At the optB88-vdW//r²SCAN+rVV10 level, WCl5 adsorbed on a full inhibitor layer of bis(dimethylamino)dimethylsilane (bound by SiMe2(NMe2)2 + H* → SiC4H12N* + C2H7N; 2.1 per nm²), less one molecule per cell, on amorphous SiO2 with 4.1 OH per nm² (1.45 nm² cell) (remark: not checked against measurements; a better pose may have been missed; one patch of a glass that a learned potential made; the reference layer relaxed to a lower form; the slab has a lower form) shows a molecular E_ads, negative for exothermic adsorption of -0.97 eV.